Computed values

1. cubic Y2O3 (Ia-3), N on O's site, charge +3, spin 1, about C1 symmetry, nucleus: Y with 5 O at 2.15 to 2.30 Å and 1 N at 2.72 Å, 2.72 Å from the atom with the most spin: HSE06 (remark: this charge is never the stable one; the isotropic part lacks core polarization) isotropic part of the ⁸⁹Y hyperfine tensor -1.59 MHz, ⁸⁹Y dipolar hyperfine coupling constant T (A∥ = A_iso + 2T) -0.97 MHz